Ca₆Sc₁₅Th₂HfO₃₂ (space group Pm) | r²SCAN | energy relative to the most stable decomposition products 88 meV per atom